Computed values

Nb2CrO6 in P42/mnm; r²SCAN+U; energy of formation: -2.8 eV per atom
NaAg3S2 in Fd-3m, start: r²SCAN; GW (G0W0 from r²SCAN); calculated band gap: 2.1 eV